transition-state theory on rev-vdW-DF2//r2SCAN+rVV10 (no better than guessing on published processes) gives the initial uptake of SiH3(NSi2H6) with no inhibitor on Cu(111) (bare) versus SiOCH, represented by methylated amorphous SiO2 with 2.8 Si–CH3 and 1.4 OH per nm² (partial pressure of the precursor: 10 Pa) (remark: this method missed its lab check on sticking probabilities; first steps on ideal surfaces, not a film's selectivity; one patch of a glass that a learned potential made; the slab may have a lower form; this approach missed its lab check on selectivity; uptake on Cu(111) may be too high) a log10 of the uptake selectivity for Cu(111) over SiOCH (ratio of rates) at 150 °C of 10.4, a log10 of the uptake selectivity for Cu(111) over SiOCH (ratio of rates) at 250 °C of 9.1 and a log10 of the uptake selectivity for Cu(111) over SiOCH (ratio of rates) at 350 °C of 7.7.